DFT results

| compound | symmetry | case | method | remark | result |
|---|---|---|---|---|---|
| K4O5Rh | I4 | substitutional iron impurity at the rhodium site, 1 in 4 | r2SCAN | doubtful: two programs disagree under PBEsol | total spin moment per cell 13 Bohr magnetons |
| InGaZnO4 (IGZO) | R3m | substitutional manganese impurity at the gallium site, 1 in 4 | mBEEF | - | total spin moment per cell 4 Bohr magnetons; largest local spin magnetic moment μ_spin 3.683 Bohr magnetons |
| AlCaLiN2 | P21/c | substitutional silver impurity at the calcium site, 1 in 8 | r2SCAN+D3(BJ)-ATM | - | total spin moment per cell 1 Bohr magnetons; largest local spin magnetic moment μ_spin 0.215 Bohr magnetons |
| NiTa2O6 (nickel tantalate) | P42/mnm | substitutional chromium impurity at the nickel site, 1 in 4 | PBEsol | - | total spin moment per cell 8.094 Bohr magnetons |
| Ba2O6SrU | R-3 | neutral barium vacancy, 30-atom cell | PBEsol+U+D3(BJ)-ATM | doubtful: the moment doesn't fit the electron count, so bands are partly filled on this k-mesh | total spin moment per cell 1.885 Bohr magnetons; largest local spin magnetic moment μ_spin 0.171 Bohr magnetons |
| rhombohedral lanthanum gallate | R-3c | substitutional europium impurity at the lanthanum site, 25% Eu | v2-sregTM | - | total spin moment per cell 6 Bohr magnetons; largest local spin magnetic moment μ_spin 5.981 Bohr magnetons |
| MgNbRuAl | F-43m | neutral Ru-on-Al antisite, 32-atom cell | PBEsol+SOC | doubtful: the moment doesn't fit the electron count, so bands are partly filled on this k-mesh | total spin moment per cell 4.093 Bohr magnetons; largest local spin magnetic moment μ_spin 1.559 Bohr magnetons; maximum magnitude of the site-projected orbital moment 0.138 Bohr magnetons |
| 2H-silicon carbide | - | substitutional iridium impurity at the silicon site, 2.78% Ir | PBEsol | doubtful | total spin moment per cell 1 Bohr magnetons; largest local spin magnetic moment μ_spin 0.235 Bohr magnetons |
| Al2InN3 | Imm2 | neutral nitrogen vacancy (next to 2 Al), 54-atom cell | r2SCAN+D4 | - | total spin moment per cell 1 Bohr magnetons; largest local spin magnetic moment μ_spin 0.048 Bohr magnetons |
| S2SeZn3 | P31m | substitutional antimony impurity at the zinc site (next to 4 S), 5.56% Sb | PBEsol | - | total spin moment per cell 0.994 Bohr magnetons; largest local spin magnetic moment μ_spin 0.259 Bohr magnetons |
| AuBa2O6Y | Fm-3m | neutral yttrium vacancy, 40-atom cell | LDA | - | total spin moment per cell 2.999 Bohr magnetons; largest local spin magnetic moment μ_spin 0.292 Bohr magnetons |
| Mg3O4V | Pm-3m | neutral oxygen vacancy (next to 6 Mg), 32-atom cell | r2SCAN | - | total spin moment per cell 0.001 Bohr magnetons; largest local spin magnetic moment μ_spin 2.554 Bohr magnetons |
| C3Si2Ti | Cm | substitutional aluminum impurity at the silicon site (site 1 of 4), 1 in 16 | PBEsol | doubtful: the cell isn't fully relaxed | total spin moment per cell 0.999 Bohr magnetons; largest local spin magnetic moment μ_spin 0.162 Bohr magnetons |
| Al2As2InSb | P3m1 | neutral antimony vacancy (next to 4 In), 48-atom cell | PBEsol | doubtful: the moment doesn't fit the electron count, so bands are partly filled on this k-mesh | total spin moment per cell 0.719 Bohr magnetons; largest local spin magnetic moment μ_spin 0.078 Bohr magnetons |
| chalcopyrite zinc germanium arsenide | - | substitutional tungsten impurity at the germanium site, 1 in 10 | r2SCAN | - | total spin moment per cell 2 Bohr magnetons; largest local spin magnetic moment μ_spin 1.159 Bohr magnetons |
| tetragonal silver indium selenide | - | substitutional molybdenum impurity at the indium site, 1 in 8 | r2SCAN | - | total spin moment per cell 1.074 Bohr magnetons; largest local spin magnetic moment μ_spin 0.907 Bohr magnetons |
| AgAlS2 (silver aluminum sulfide) | P3m1 | substitutional platinum impurity at the aluminum site, 1 in 9 | r2SCAN+rVV10 | - | total spin moment per cell 1 Bohr magnetons; largest local spin magnetic moment μ_spin 0.406 Bohr magnetons |
| SiO2 (silica) | P212121 | substitutional lithium impurity at the silicon site (site 1 of 2), 1 in 8 | PBEsol+SOC | - | total spin moment per cell 3 Bohr magnetons; largest local spin magnetic moment μ_spin 0.562 Bohr magnetons; maximum magnitude of the site-projected orbital moment 0.005 Bohr magnetons |
| GeF2 (germanium difluoride) | P212121 | substitutional copper impurity at the germanium site, 1 in 8 | rVV10 | - | total spin moment per cell 1 Bohr magnetons; largest local spin magnetic moment μ_spin 0.654 Bohr magnetons |
| wurtzite-derived beta-copper gallium oxide | - | substitutional lead impurity at the gallium site, 1 in 8 | PBEsol | - | total spin moment per cell 1 Bohr magnetons; largest local spin magnetic moment μ_spin 0.226 Bohr magnetons |
| MnO4Ti | P2/c | neutral manganese-on-titanium antisite, 24-atom cell | r2SCAN+rVV10 | not the ground state | total spin moment per cell 15 Bohr magnetons; largest local spin magnetic moment μ_spin 2.652 Bohr magnetons |
| AgCl5Na4 | C2/m | substitutional selenium impurity at the chlorine site (site 2 of 3), 1 in 15 | PBEsol | - | total spin moment per cell 1 Bohr magnetons; largest local spin magnetic moment μ_spin 0.453 Bohr magnetons |
| BaN2Zr | I-42d | substitutional carbon impurity at the nitrogen site, 6.25% C | PBEsol | - | total spin moment per cell 0.991 Bohr magnetons; largest local spin magnetic moment μ_spin 0.380 Bohr magnetons |
| NiVO4 | Imma | Ta substituting for V, 1 in 6 | r2SCAN | - | total spin moment per cell 6.004 Bohr magnetons; largest local spin magnetic moment μ_spin 0.883 Bohr magnetons |
| Cd3Zn5S5Se3 | Cm | neutral Zn vacancy (site 4 of 5), 32-atom cell | PBEsol | doubtful | total spin moment per cell 0.183 Bohr magnetons; largest local spin magnetic moment μ_spin 0.047 Bohr magnetons |
| CaO9Ru2Sr3 | P21/c | substitutional zirconium impurity at the strontium site (site 3 of 3), 1 in 12 | r2SCAN | not the ground state | total spin moment per cell 22 Bohr magnetons; largest local spin magnetic moment μ_spin 1.625 Bohr magnetons |
| Li4NpO5 | I4/m | neutral oxygen vacancy (next to 4 Li and 2 Np), 30-atom cell | PBEsol | - | total spin moment per cell 5 Bohr magnetons; largest local spin magnetic moment μ_spin 1.347 Bohr magnetons |
| Ba2FeNbO6 (barium iron niobate) | P4/mmm | substitutional tantalum impurity at the niobium site, 1 in 4 | HSE12 | not the ground state | total spin moment per cell 20 Bohr magnetons; largest local spin magnetic moment μ_spin 4.245 Bohr magnetons |
| PtS | P42/mmc | Sn substituting for S, 1 in 16 | vdW-DF-cx | doubtful: the moment doesn't fit the electron count, so bands are partly filled on this k-mesh | total spin moment per cell 1.049 Bohr magnetons; largest local spin magnetic moment μ_spin 0.143 Bohr magnetons |
| ordered Mg0.5Cd0.25Hg0.25Se | I-42m | substitutional bismuth impurity at the selenium site, 1 in 16 | HSE06 | doubtful | total spin moment per cell 1 Bohr magnetons; largest local spin magnetic moment μ_spin 0.334 Bohr magnetons |
| ordered AlAs0.25Sb0.75 | I-42m | neutral antimony vacancy (site 3 of 3), 32-atom cell | optB86b-vdW | doubtful | total spin moment per cell 0.334 Bohr magnetons; largest local spin magnetic moment μ_spin 0.027 Bohr magnetons |
| C2N4Si | Pn-3m | substitutional tungsten impurity at the silicon site, 1 in 8 | PBEsol+SOC | - | total spin moment per cell 1.979 Bohr magnetons; largest local spin magnetic moment μ_spin 0.998 Bohr magnetons; maximum magnitude of the site-projected orbital moment 0.199 Bohr magnetons |